Q: What does rev-vdW-DF2 give for In_3 cluster on the clean GaN(10-10) surface (no reaction with the surface) (remark: the same calculation in r2SCAN+rVV10 missed its lab check)?
A: The energy of the heaped or upright form less the flat-lying form is 1.05 eV.

Task: estimate the RPBE//rev-vdW-DF2 result for the reaction Ru(EtCp)* → Ru* + (EtCp)* on Al-terminated RuAl(100) (remark: this method puts whole depositions too far uphill).
Answer: energy change of the surface reaction, each species adsorbed on its own 1.45 eV

Q: What does PBEsol on HSE06 geometries give for Ru at the Hf position in m-HfO2 (charge -1, spin 1/2, about C1 symmetry, nucleus: O with 1 Ru at 1.99 Å and 2 Hf at 2.01 to 2.11 Å, 1.99 Å from the atom with the most spin)?
A: The ¹⁷O Fermi contact term is -0.54 MHz, the anisotropic part b of the ¹⁷O hyperfine interaction (A∥ = a_iso + 2b) is -6.73 MHz, the ¹⁷O quadrupole coupling constant is -3.42 MHz and the net unpaired spin inside the atomic Voronoi polyhedron is 0.043 electrons.

Task: estimate the r2SCAN result for a Zn atom (bonded to 4 O at 1.89 to 2.11 Å) in In-Zn-O in the amorphous phase (In:Zn at. ratio 1:3) (sample 2, generated by quenching, no defect introduced) (remark: such values missed their lab check; a learned potential made the glass).
Answer: ⁶⁷Zn NQCC (C_Q) 27.6 MHz and EFG asymmetry parameter η 0.85

Q: What does r2SCAN give for O2 Si1 in #152 (α-quartz form, balanced biaxial tensile strain parallel to (10-10), with Poisson relaxation along the normal)?
A: The true stress averaged over the two in-plane directions at ε_biax = 14% is 23.2 GPa, the true stress averaged over the two in-plane directions at ε_biax = 16% is 26.8 GPa, the true stress averaged over the two in-plane directions at ε_biax = 18% is 30.0 GPa, the true stress averaged over the two in-plane directions at ε_biax = 20% is 32.8 GPa, the true stress averaged over the two in-plane directions at ε_biax = 22% is 35.4 GPa and the true stress averaged over the two in-plane directions at ε_biax = 22.5% is 35.5 GPa.

Q: What does ωB97X-D3(BJ) give for gaseous Se(CF3)⁺ (triplet, cation of: (trifluoromethyl)selenium)?
A: The zero-point energy is 0.386 eV, the lowest vibrational frequency in the harmonic approximation is 222 1/cm and the maximum harmonic vibrational wavenumber is 1321 1/cm.

Task: estimate the transition-state theory on r2SCAN+rVV10 result for the reaction Si(nPr)(OMe)3 → C6H15O3Si* + H* (by C-H scission; Si(nPr)(OMe)3 = trimethoxy(propyl)silane) on clean (111) surface of copper (1.48 nm² supercell, gas pressure 10 Pa) (remark: this method missed its lab check on sticking probabilities; assumes that the H is carried off; with estimated vibrations).
Answer: log10 of the net turnover frequency in s⁻¹ at 150 °C, neglecting competing reactions -2.4, log10 of the net turnover frequency in s⁻¹ at 250 °C, neglecting competing reactions -2.2, log10 of the net turnover frequency in s⁻¹ at 350 °C, neglecting competing reactions -2.2 and log10 of the net turnover frequency in s⁻¹ at 450 °C, neglecting competing reactions -2.2

Task: estimate the LAK on r2SCAN geometries result for a Ga atom (bonded to 4 O; 3.45 Å from the defect) at interstitial H (charge -1; as a hydroxyl; nearest metals Ga at 2.4 Å, In at 2.6 Å, In at 2.7 Å, In at 3.2 Å and In at 3.2 Å) in amorphous indium gallium zinc oxide with an atomic ratio of In:Ga:Zn = 2:2:1 (remark: such values missed their lab check; a learned potential made the glass; metals trap two of the electrons, and in HSE06 such forms are almost never as stable as charge +1; includes a lasting rearrangement of the glass).
Answer: ⁷¹Ga NMR quadrupolar coupling parameter C_Q -18.2 MHz

Q: What does rev-vdW-DF2 give for the dissociation of adsorbed N2H4 into adsorbed NH2NH and H on NH-precovered Rh(111) (4.0 NH per nm²) (slab area 1.01 × 10⁻¹⁴ cm² per cell)?
A: The breaking N-H bond distance at the TS is 1.53 angstrom, the rigid-slab imaginary frequency at the first-order saddle point, given as a positive number is 812 1/cm, the Q_ads^TS (Bader, net) is -0.02 e and the ZPE correction to E_a,fwd is -0.21 eV.

Task: estimate the rev-vdW-DF2 result for Ti in place of one Si atom 5.4 Å below the Sc-terminated ScSi(010) surface (axes c < a < b) (remark: this method missed its lab check on pure metals; run without spin, though it may be magnetic).
Answer: substitution energy E_sub (Ti on the Si site, elemental solid reference states) 3.12 eV

Task: estimate the HSE06-D3(BJ)//r2SCAN+rVV10 result for the reaction Zr(NH2)* + 3 F* → Zr vacancy + ZrF3(NH2)(g) at a top Zr atom (originally bonded to 6 F) on β-ZrF4(100) (1.54 nm² cell) (remark: not checked against measurements).
Answer: ΔE_des of the etch product 3.50 eV

Task: estimate the r2SCAN result for Al self-diffusion along the Σ3 (111)[1-10] symmetric tilt grain boundary in fcc Al (remark: this method missed its lab check).
Answer: aluminum vacancy migration barrier in the [1-10] direction 0.73 eV, aluminum vacancy migration barrier in the [11-2] direction 0.73 eV, Al self-interstitial migration energy along [1-10] 0.14 eV and Al self-interstitial migration energy along [11-2] 0.14 eV